First-principles data

fourfold vacancy beside La in HfO2 at Δμ(O) = −3 eV / HSE06 (remark: Fermi level 2 eV below the conduction edge) / ΔEf 4.03 eV
vacant four-coordinate lattice site next to Sc in Y₂O₃ at a chemical potential offset Δμ(O) = −4 eV / VASP (PBEsol, Makov-Payne) (remark: Fermi level 2 eV below the conduction edge) / ΔEf 1.29 eV